First-principles data

LiIn5Se8 in No. 216 was studied in DD-r2SCANH with spin-orbit coupling, where its calculated band gap Eg equals 0.89 eV.
Li4HgGe2O7 in No. 9 was studied in HSE06, where its calculated band gap Eg equals 3.70 eV.
IrSiTe in P21/c was studied in r2SCANh, where its calculated band gap Eg equals 1.61 eV.
Within HSE06, Sr2PtO3 in Imm2 is found to have a calculated band gap Eg of 1.95 eV.
TlMg4Te30O65 in P1 was studied in HSE06, where its calculated band gap Eg equals 2.42 eV.
ordered Mg0.75Cd0.25BeH4 in No. 81 was studied in HSE06, where its calculated band gap Eg equals 5.03 eV.
Ni17O16 in No. 160 was studied in r2SCAN, where its calculated band gap Eg equals 1.14 eV.
BaNi2AsP in I4mm was studied in r2SCAN, where its calculated band gap Eg equals 0.00 eV.
Within GW (G0W0@r2SCAN), LiAlSiTe2Se2 in No. 5 (start: r²SCAN) is found to have a calculated band gap Eg of 3.38 eV.
Within HSE06, Ca12Si3O16(OH)4 in No. 18 is found to have a calculated band gap Eg of 5.71 eV.
Within r2SCAN, KZr3O2N2 in No. 186 is found to have a calculated band gap Eg of 0.00 eV.
Within HSE06 with spin-orbit coupling, Y2Bi4O8Te in Cmmm is found to have a calculated band gap Eg of 0.00 eV.